Computed values

## Ge$_8$SSe$_4$Te$_3$ (space group Pm)
rev-vdW-DF2 results
mean electron effective mass: 0.25 electron masses

## InKP$_2$S$_7$ (space group C2), +1.5% biaxial strain in the (010) plane
HSE06@PBE results
calculated smallest direct gap: 3.134 eV

## ordered In$_{0.5}$Al$_{0.5}$Sb (space group P-4m2), -2.25% biaxial strain in the (001) plane, other dimensions held
MACE-MPA-0 (machine-learned potential) results
energy relative to the unstrained cell: 11.03 meV/atom
mean in-plane stress, positive in tension: -2.521 GPa

## ScAl2BN4 (space group P3m1)
r2SCAN+SOC results
calculated smallest direct gap: 2.753 eV